{"formula": "orthorhombic Ga₄Al₃N₄As₃", "sg": "Imm2, No. 44", "xc": "PET-OMat-S (machine-learned potential)", "remark": "without LO-TO splitting", "highest zone-center phonon frequency [cm⁻¹]": 593}
{"formula": "GeSe2", "sg": "I-42d", "case": "on the lattice of GeS2", "xc": "GGA-PBEsol", "remark": "without LO-TO splitting", "highest zone-center phonon frequency [cm⁻¹]": 307}
{"formula": "tetragonal Mg₃Lu₄Al", "sg": "P4/mmm, No. 123", "xc": "HSE", "remark": "without LO-TO splitting", "highest zone-center phonon frequency [cm⁻¹]": 228}
{"formula": "monoclinic K₂CdCl₄", "sg": "C2/m, No. 12", "xc": "r²SCAN", "remark": "without LO-TO splitting", "highest zone-center phonon frequency [cm⁻¹]": 239}
{"formula": "hexagonal BaNiS₃", "sg": "P6₃/mmc, No. 194", "xc": "GGA-PBEsol", "remark": "without LO-TO splitting", "highest zone-center phonon frequency [cm⁻¹]": 360}
{"formula": "rhombohedral Sr₂CuGe", "sg": "R3m, No. 160", "xc": "MACE-MPA-0 (machine-learned potential)", "remark": "without LO-TO splitting", "highest zone-center phonon frequency [cm⁻¹]": 151}
{"formula": "La4Sc2O", "sg": "I4/mmm", "xc": "MACE-MPA-0 (machine-learned potential)", "remark": "without LO-TO splitting", "highest zone-center phonon frequency [cm⁻¹]": 341}
{"formula": "La2SnI2", "sg": "R-3m", "xc": "PET-OMat-S+D3(BJ) (machine-learned potential)", "remark": "without LO-TO splitting", "highest zone-center phonon frequency [cm⁻¹]": 151}
{"formula": "orthorhombic Zr₂MnIr₂ZnAl₂", "sg": "Fmm2, No. 42", "xc": "MACE-MPA-0 (machine-learned potential)", "remark": "without LO-TO splitting", "highest zone-center phonon frequency [cm⁻¹]": 302}
{"formula": "tetragonal carbon diselenide (CSe₂)", "sg": "P4₂/mnm, No. 136", "case": "at a pressure of 0.5 GPa", "xc": "rVV10", "remark": "without LO-TO splitting", "highest zone-center phonon frequency [cm⁻¹]": 1227}
{"formula": "cubic manganic oxide", "xc": "SevenNet-0 (machine-learned potential)", "remark": "without LO-TO splitting", "highest zone-center phonon frequency [cm⁻¹]": 490}
{"formula": "Ti2VRuN4", "sg": "P-6m2", "xc": "PET-OMat-S (machine-learned potential)", "remark": "without LO-TO splitting", "highest zone-center phonon frequency [cm⁻¹]": 638}
{"formula": "trigonal Ti₃Mo₃C₄", "sg": "P3m1, No. 156", "xc": "PET-OMat-S (machine-learned potential)", "remark": "without LO-TO splitting", "highest zone-center phonon frequency [cm⁻¹]": 656}
{"formula": "rhombohedral Y₆MoO₁₂", "sg": "R3̄, No. 148", "xc": "GGA-PBEsol", "remark": "without LO-TO splitting", "highest zone-center phonon frequency [cm⁻¹]": 747}
{"formula": "rhombohedral V₉W₄", "sg": "R3̄m, No. 166", "xc": "PET-OMat-S (machine-learned potential)", "remark": "without LO-TO splitting", "highest zone-center phonon frequency [cm⁻¹]": 414}
{"formula": "monoclinic TiNi₂Al₅", "sg": "P2/m, No. 10", "xc": "GGA-PBEsol", "remark": "without LO-TO splitting", "highest zone-center phonon frequency [cm⁻¹]": 436}
{"formula": "orthorhombic MnFe₃Co₃", "sg": "Fmm2, No. 42", "xc": "GGA-PBEsol", "remark": "without LO-TO splitting", "highest zone-center phonon frequency [cm⁻¹]": 314}
{"formula": "tetragonal BST 50/50 (BaSrTi₂O₆)", "sg": "P4mm, No. 99", "case": "+1.6% biaxial strain in (001), no Poisson relaxation", "xc": "GGA-PBEsol", "remark": "without LO-TO splitting", "highest zone-center phonon frequency [cm⁻¹]": 748}
{"formula": "monoclinic Sn₄Se₅S", "sg": "C2/m, No. 12", "xc": "MACE-MPA-0 (machine-learned potential)", "remark": "without LO-TO splitting", "highest zone-center phonon frequency [cm⁻¹]": 187}
{"formula": "monoclinic Ti₃Pd₂Ni₂P₄", "sg": "Pm, No. 6", "xc": "MACE-MPA-0 (machine-learned potential)", "remark": "without LO-TO splitting", "highest zone-center phonon frequency [cm⁻¹]": 339}
{"formula": "tetragonal Mn₃Co₄Pd", "sg": "P4̄m2, No. 115", "xc": "PET-OMat-S (machine-learned potential)", "remark": "without LO-TO splitting", "highest zone-center phonon frequency [cm⁻¹]": 261}
{"formula": "orthorhombic Mg₂Pb₃S₄Se", "sg": "Imm2, No. 44", "xc": "PET-OMAD-S (machine-learned potential)", "remark": "without LO-TO splitting", "highest zone-center phonon frequency [cm⁻¹]": 321}
{"formula": "tetragonal Ti₂WB₂", "sg": "P4/mbm, No. 127", "xc": "r²SCAN", "remark": "without LO-TO splitting", "highest zone-center phonon frequency [cm⁻¹]": 665}
{"formula": "tetragonal Cr₃Rh₄", "sg": "I4/mmm, No. 139", "xc": "PET-OMat-S (machine-learned potential)", "remark": "without LO-TO splitting", "highest zone-center phonon frequency [cm⁻¹]": 303}